Calculated properties

Calculations on Ba<sub>2</sub>TiO<sub>3</sub>H (Immm, No. 71) with PBEsol+DMFT yield a calculated band gap of 0.00 eV.
With OFR2, we obtain for BaCaZn<sub>2</sub> (R3m, No. 160) a calculated band gap of 0.00 eV.
Calculations on C<sub>6</sub>H<sub>10</sub>Cl<sub>4</sub>N<sub>4</sub>Sn (P-1, No. 2) with DD-r2SCANH yield a calculated band gap of 3.90 eV.
With LDA, we obtain for Sn<sub>4</sub>Cd<sub>2</sub>S<sub>3</sub>Te<sub>3</sub> (P3m1, No. 156) a calculated band gap of 0.00 eV.
With TASK, we obtain for CsY<sub>2</sub>TlTe<sub>4</sub> (P-6m2, No. 187) (+2.4% biaxial strain in the (0001) plane, other dimensions held) a calculated band gap of 2.39 eV.
With HSE12s, we obtain for Cd2Zn2Hg2S3Se3 (P1) a calculated band gap of 1.44 eV.
With r2SCAN, we obtain for HfCrNb<sub>2</sub>C<sub>4</sub> (C2/m, No. 12) (spins alternating (001) planes) a calculated band gap of 0.00 eV.
Calculations on NbRu<sub>2</sub>Li (Fm-3m, No. 225) (on the lattice of NbRu2Zn) with HSE12 yield a calculated band gap of 0.00 eV.
Calculations on C6H8N2O2Se (P21/c) with HSE06+D3(BJ) yield a calculated band gap of 3.86 eV.
With mTASK, we obtain for C<sub>9</sub>H<sub>7</sub>N<sub>5</sub> (P-1, No. 2) (at 4.5 GPa) a calculated band gap of 4.31 eV.
Calculations on YAgTe<sub>2</sub> (P-3m1, No. 164) with TASK yield a calculated band gap of 1.42 eV.
Calculations on MgZrPd<sub>2</sub> (Cmmm, No. 65) (+4.5% biaxial strain in the (100) plane) with HSE06 yield a calculated band gap of 0.00 eV.
With PBEsol+D3(BJ), we obtain for C<sub>10</sub>H<sub>4</sub>F<sub>2</sub>O<sub>2</sub>Te (Pnma, No. 62) a calculated band gap of 2.75 eV.
Calculations on Cu<sub>2</sub>Bi<sub>2</sub>ZrO<sub>4</sub>Se<sub>2</sub> (I4/mmm, No. 139) with SCAN0 yield a calculated band gap of 2.08 eV.
With HSE06@PBE, we obtain for CsRbH<sub>2</sub> (P4/mmm, No. 123) (-1.2% biaxial strain in the (110) plane) a calculated band gap of 3.57 eV.
With LDA, we obtain for C<sub>3</sub>H<sub>9</sub>ClPb (P2<sub>1</sub>/m, No. 11) a calculated band gap of 4.09 eV.
With r2SCAN, we obtain for Sc<sub>8</sub>Fe<sub>3</sub>RuPd<sub>4</sub> (I4/mmm, No. 139) a calculated band gap of 0.00 eV.
With HSE06, we obtain for Cr<sub>5</sub>Al<sub>2</sub>CN<sub>2</sub> (R-3m, No. 166) (on the lattice of Ti5Al2CN2) a calculated band gap of 0.00 eV.
With AK13, we obtain for Ti<sub>3</sub>PtS<sub>8</sub> (R-3m, No. 166) (+4.5% biaxial strain in the (0001) plane, other dimensions held) a calculated band gap of 0.98 eV.
With rev-vdW-DF2, we obtain for In<sub>2</sub>Al<sub>2</sub>STe<sub>3</sub> (P3m1, No. 156) (+2% biaxial strain in the (0001) plane) a calculated band gap of 0.24 eV.
Calculations on Xe (Im-3m) with MGGAC yield a calculated band gap of 8.16 eV. Experimentally, Xe (solid) has a band gap of 9.3 eV (solid, at zero pressure).
Calculations on MgSc<sub>2</sub>Ge<sub>2</sub> (P4/mbm, No. 127) (+2.25% shear strain between [001] and [110]) with PBEsol yield a calculated band gap of 0.00 eV.
Calculations on MgAgZn<sub>2</sub>Se<sub>4</sub> (Fmm2, No. 42) with optPBE-vdW yield a calculated band gap of 0.00 eV.
Calculations on In5N2Sb3 (Imm2) (at 2 GPa) with v2-sregTM yield a calculated band gap of 0.00 eV.
Calculations on rhombohedral BaTiO<sub>3</sub> with QSGW yield a calculated band gap of 4.86 eV. Measurements on BaTiO3 (P4mm) find a band gap of 3.3 eV (n-type).
Calculations on In6WO12 (R-3) with r2SCAN yield a calculated band gap of 2.67 eV.
Calculations on Au<sub>2</sub>GeSe<sub>3</sub> (Cm, No. 8) with PBEsol+D3(BJ) yield a calculated band gap of 0.00 eV.
With rev-vdW-DF2, we obtain for Ti<sub>3</sub>S<sub>4</sub>SeTe (P3m1, No. 156) (on the lattice of Hf3S4SeTe) a calculated band gap of 0.00 eV.
With optPBE-vdW, we obtain for NbPd<sub>7</sub> (Fm-3m, No. 225) (at 3 GPa) a calculated band gap of 0.00 eV.
With HSE06@PBE, we obtain for B2Ba2O6Zn (R-3m) a calculated band gap of 5.55 eV.
Calculations on BaIn4Sb2 (C2/m) with LDA yield a calculated band gap of 0.00 eV.
Calculations on W<sub>2</sub>S (C2/m, No. 12) with r2SCAN yield a calculated band gap of 0.00 eV.